{"compound": "Ba2P2O7 (barium pyrophosphate)", "space_group": "C2/m, no. 12", "method": "MACE-MPA-0+D3(BJ) (machine-learned potential)", "E_form [eV/atom]": -2.91}
{"compound": "In7AsSb6", "space_group": "R3m, no. 160", "method": "PET-MAD-S 1.6 (machine-learned potential)", "remark": "metallic, and in good metals electrons carry most of the heat; the lattice part leaves out scattering by electrons, so may be too high", "lowest Γ-point phonon frequency excluding acoustic modes (imaginary reported as negative) [cm-1]": 21.06, "lattice thermal conductivity at room temperature, averaged over x, y and z [W/m·K]": 10.78, "κL perpendicular to c at room temperature [W/m·K]": 10.95, "lattice contribution to the c-axis thermal conductivity at room temperature [W/m·K]": 10.43, "κl,avg (300 K, no isotope scattering) [W/m·K]": 10.82}
{"compound": "GdSeF", "space_group": "P4/nmm, no. 129", "method": "DFT-PBEsol", "E_form [eV/atom]": -2.91}
{"compound": "ScNiF6", "space_group": "R-3, no. 148", "method": "optB86b-vdW", "calculated band gap Eg [eV]": 0.00}
{"compound": "Hf6C2O", "space_group": "P-31m, no. 162", "method": "DFT-r2SCAN", "volume [Å³ per atom]": 15.8}
{"compound": "SrCaTi2F10", "space_group": "C2, no. 5", "method": "DFT-HSE06", "E_form [eV/atom]": -3.86}
{"compound": "SrAg2Se2", "space_group": "P-3m1", "method": "SevenNet-0 (machine-learned potential)", "lowest Γ-point phonon frequency excluding acoustic modes (imaginary reported as negative) [cm-1]": 48.58}
{"compound": "TiRuRhAl", "space_group": "F-43m, no. 216", "method": "DFT-r2SCAN", "a-axis lattice constant [Å]": 6.051, "crystallographic density Dx [g cm⁻³]": 8.357, "nearest-neighbor distance averaged over all atoms [Å]": 2.620}